First-principles data

## interstitial H in the Rh(100) subsurface, 1.7 H/nm², most stable site at a depth of 2.15–4.3 Å
r²SCAN+rVV10 on rescaled rev-vdW-DF2 geometries results
remark: the same calculation in rev-vdW-DF2 missed its lab check on pure metals
ΔE_abs for ½ H₂(g) → H(abs) (exothermic negative): 0.24 eV
energy relative to adsorbed H: 0.88 eV

## interstitial phosphorus just below the Ni/Si-terminated (111) surface of NiSi, axes b < a < c, 1.3 P atoms/nm², most stable site 2.15 to 4.3 Å deep
BEEF-vdW on rescaled rev-vdW-DF2 geometries results
remark: the same calculation in rev-vdW-DF2 missed its lab check on pure metals; metastable, as a structure with a displaced host atom lies over 1 eV lower
ΔE_abs for PH₃(g) → P(abs) + 3/2 H₂(g) (negative if exothermic): 3.07 eV
energy relative to adsorbed P: 4.28 eV

## interstitial S in the Al(111) subsurface, S coverage of 2.0 atoms/nm², most favorable site at most 2.15 Å beneath the surface
RPBE on rescaled rev-vdW-DF2 geometries results
remark: the same calculation in rev-vdW-DF2 missed its lab check on pure metals; a host atom moved far off its site
energy change on absorbing S from H₂S(g) and releasing H₂(g) (negative if energetically favourable): 0.91 eV
energy relative to adsorbed S: 2.36 eV

## subsurface interstitial O under the Ru/Si-terminated CsCl-type RuSi(110) surface, 1.4 O atoms/nm², most stable site up to 2.15 Å deep
rev-vdW-DF2 results
remark: this method missed its lab check on pure metals
energy change on absorbing O from H₂O(g) and releasing H₂(g) (negative if energetically favourable): 2.95 eV
energy relative to adsorbed O: 3.18 eV

## interstitial C in the Ru(101̄0) subsurface, 1.4 C/nm², most stable site at a depth of 2.15–4.3 Å
BEEF-vdW on rescaled rev-vdW-DF2 geometries results
remark: the same calculation in rev-vdW-DF2 missed its lab check on pure metals
carbon absorption energy from CH₄ gas with release of 2 H₂ to the gas phase (positive = endothermic): 2.77 eV
energy relative to adsorbed C: 1.19 eV